First-principles data

With AM05, we obtain for Li$_3$Ca$_3$Zn$_5$Sn (Imm2) (remark: doubtful: the cell and its end members may not have kept one structure) a formation energy referenced to the Immm phases of Ca$_6$Zn$_5$Sn and Li$_6$Zn$_5$Sn of 64.70 meV atom⁻¹.